{"compound": "a-InGaZnO4", "system": "O atom (of a hydroxyl; neighbours Zn at 1.99 Å (which has 4 O), Zn at 2.04 Å (6 O), In at 2.15 Å (6 O); H at 1.007 Å; 1.01 Å from the defect) at interstitial H (charge +1; as a hydroxyl; nearest metals Zn at 2.3 Å, Zn at 2.3 Å, Zn at 2.6 Å, Zn at 2.6 Å and In at 2.8 Å)", "method": "r²SCAN with a full core hole", "remark": "such values missed their lab check; a learned potential made the glass", "oxygen K-edge absorption threshold shift ΔE relative to the same atom in the absence of the defect [eV]": 1.86, "O K-edge absorption centroid shift relative to the same atom without the defect [eV]": 1.43}
{"compound": "amorphous SiO2 with 4.1 OH per 100 Å² of surface", "system": "(cyclopentadienyl)tris(dimethylamido)hafnium adsorbed on a full inhibitor layer of butyl(dimethylamino)dimethylsilane (bound by SiMe2(nBu)(NMe2) + H* → SiC6H15* + C2H7N; 2.1 per nm²), less one molecule per cell,, 1.45 nm² cell", "method": "transition-state theory on ωB97M-V//r²SCAN+rVV10", "remark": "not checked against measurements; one patch of a glass that a learned potential made; the slab has a lower form; with estimated vibrations", "Arrhenius activation energy E_a,des for desorption of the intact molecule, T = 250 °C [eV]": 0.97, "lg(k_des/s⁻¹), molecular desorption, T = 150 °C": 7.5, "lg(k_des/s⁻¹), molecular desorption, T = 250 °C": 9.8, "lg(k_des/s⁻¹), molecular desorption, T = 350 °C": 11.2}